Q: What does r2SCAN+U fit to orders, mean field give for monoclinic CoF$_{3}$ (C2/c) (transition: Néel)?
A: The MFA antiferromagnetic transition temperature T_N by energy-mapping analysis is 525 K.